Calculated properties

Calculations on the band of the bend of SiH bonded to two Cl and Ge (the higher in wavenumber of 2 such; one mode per cell) at the reacting site after the step SiH2Cl2(g) → SiHCl2* + H* (at the two atoms of one dimer (bare Si and bare Ge)) on bare silicon (001) surface with a 2×1 reconstruction (supercell cross-section 2.4 nm²) with PBEsol (remark: not checked against measurements; the product may have lower forms; rough, from few k-points) yield an IIR per cell (in-plane, x + y) of 48 km/mol.

With PBEsol ΔSCF on HSE06 geometries, we obtain for a Si atom (bonded to 1 O at 1.65 Å, 2 Si at 2.34 to 2.38 Å and 1 Ge at 2.41 Å; 1.0 Å into the Si0.75Ge0.25 from the interface) in a stack of SiO2 on Si0.75Ge0.25(110) strained to Si (remark: atoms' shifts narrowly missed their lab check; one small model of the interface; the frozen core made Si's shifts 12% too large in test molecules) a Si 2p XPS peak shift toward higher binding energy from the average position inside the Si₀.₇₅Ge₀.₂₅ of 0.74 eV, a Si 2p core-level shift in the initial-state approximation, referenced to the mean line inside the Si₀.₇₅Ge₀.₂₅ of 0.40 eV and a final-state (relaxation) component of the Si 2p chemical shift referenced to the mean peak position inside the Si₀.₇₅Ge₀.₂₅ of 0.34 eV.

With a collision-limit estimate on ωB97M(2)//PBE0-D3(BJ), we obtain for the gas-phase reaction Ti(SiH3)(OMe)3 → Ti(OMe)3 + SiH3 (remark: not checked against measurements) an upper bound on log10(k∞/s⁻¹) at 200 °C of -2.8, an upper bound on log10(k∞/s⁻¹) at 300 °C of 1.2 and an upper bound on log10(k∞/s⁻¹) at 400 °C of 4.0.

With r2SCAN+rVV10, we obtain for the ligand transfer F* + SiCl2(CH3)2 → Cl* + SiFCl(CH3)2, which hands Cl to the added Al atom (originally bonded to 5 F) on α-AlF₃(011̄2) with one extra AlF₃ formula unit (1.92 nm^2 surface supercell) a d(Cl–Al) of the new bond in the product of 2.06 Å.